DFT results

Formula, Space group, Theory, Remark, Electron effective mass [mₑ]
La2YScO6, P1, GGA-PBEsol, -, 0.66
HgPbSe2, Pmc21, mBJ, -, 0.58
Rb6Cl2IBr3, C2, GGA-PBEsol, -, 0.37
RbCaH2F, P4/mmm, r²SCAN, -, 0.50
CdPSeTe2, C2/m, PBEsol+D3(BJ), -, 0.21
ordered Cd0.5Zn0.5S0.25Se0.75, P3m1, TASK, -, 0.17
KSbTe2, R-3m, GGA-PBEsol, -, 0.13
Pb2ScNbO6, P4/mmm, r²SCAN, doubtful, 0.47
Al7P3As4, R3m, HSE, -, 0.32
K2TiTeO6, Fm-3m, MGGAC, -, 0.45
Si5GeS12, C2, GGA-PBEsol, doubtful, 3.38
ScInS2, R-3m, TM, -, 0.81
BeZn3S2TeSe, Amm2, r²SCAN, -, 0.21
CsAgHfF6, P312, GGA-PBEsol, -, 0.68
MgCd3Te2SSe, Pm, optB88-vdW, -, 0.10
Ca3AsIBr2, P4/mmm, GGA-PBEsol, -, 0.32